Simulation summary

compound; space group; functional; energy of formation [eV per atom]
WB2; R-3m; r²SCAN; -0.34
PtRhB2; I-4m2; AM05; -0.02
HfPt2Ni; I4/mmm; TPSS; -0.88
Na7BiO6; R3; r2SCAN+D3(BJ)-ATM; -1.48